Simulation summary

triclinic Fe5O8 (P-1, triclinic) by r2SCAN+U -> shear elastic modulus 80 GPa, Young modulus 210 GPa
Fe9Ti3O16 (P1) by r2SCAN+U -> shear elastic modulus 60 GPa, Young modulus 161 GPa
cubic BHf2Ir6 (Fm-3m, cubic) by r²SCAN -> shear elastic modulus 161 GPa, Young modulus 410 GPa
tetragonal CReTa (P4/nmm, tetragonal) by r²SCAN -> shear elastic modulus 215 GPa, Young modulus 536 GPa
monoclinic Al2Co3Mn3Y4 (C2/m, monoclinic) by r²SCAN -> shear elastic modulus 38 GPa, Young modulus 98 GPa
cubic MgNiO2 (Fd-3m, cubic) by r2SCAN+U -> shear elastic modulus 121 GPa, Young modulus 300 GPa
monoclinic AlCu2Mn2Ni (C2/m, monoclinic) by r²SCAN -> shear elastic modulus 83 GPa, Young modulus 204 GPa
Mo2Be17 (P63/mmc) by r²SCAN -> shear elastic modulus 163 GPa, Young modulus 359 GPa
tetragonal Br5Cs3Mn (I4/mcm, tetragonal) by r2SCAN+U+rVV10 -> shear elastic modulus 8 GPa, Young modulus 20 GPa
triclinic As14I2MoO2Rb10S2 (P1, triclinic) by r²SCAN -> shear elastic modulus 4 GPa, Young modulus 11 GPa
cubic Al2Ni (Fm-3m, cubic) by r²SCAN -> shear elastic modulus 57.6 GPa, Young modulus 150 GPa
rhombohedral AgSbSe2 (R-3m, rhombohedral) by r2SCAN+rVV10 -> shear elastic modulus 24 GPa, Young modulus 64 GPa
cubic O4SiV2 (Fd-3m, cubic) by r2SCAN+U -> shear elastic modulus 109 GPa, Young modulus 278 GPa
orthorhombic Ba2BiRbTe (Pnma, orthorhombic) by r2SCAN+rVV10 -> shear elastic modulus 10 GPa, Young modulus 25 GPa
monoclinic AlB2O6Y (C2/c, monoclinic) by r²SCAN -> shear elastic modulus 144 GPa, Young modulus 355 GPa
Zr2MoReN4 (Pmn21) by r²SCAN -> shear elastic modulus 168 GPa, Young modulus 423 GPa